intermetallic NiTiPt (space group No. 74), at 4.5 GPa by LDA => N(E) within ~0.2 eV of E$_{F}$ 0.578 states/eV per atom
Ta2MoSe4Te2 (space group P3m1), +4.5% biaxial strain in the (0001) plane, other dimensions held by rVV10 => N(E) within ~0.2 eV of E$_{F}$ 0.781 states/eV per atom, total energy per atom referenced to zero strain 48.68 meV/atom, avg. in-plane stress (+ = tension) 6.318 GPa
strontium hafnium titanium selenide (Sr$_{2}$HfTiSe$_{6}$) (space group No. 99), at 1.5 GPa by HSE06 => N(E) within ~0.2 eV of E$_{F}$ 0.057 states/eV per atom
titanium yttrium nitride (Ti$_{6}$Y$_{2}$N) (space group No. 164), on the lattice of Ti6In2N by r2SCAN (remark: doubtful: the average over energy may be far from the value at the Fermi level itself, and can even change the other way) => N(E) within ~0.2 eV of E$_{F}$ 0.949 states/eV per atom